Computed values

Q: What does r²SCAN give for Ti segregated at the Σ5 (310)[001] symmetric tilt grain boundary in bcc Mo (one solute atom per 0.78 nm²) (remark: not checked against measurements)?
A: The free-surface segregation energy from a substitutional site in bulk Mo (negative if bound) (solute at its most stable site on either fracture surface) is -0.32 eV.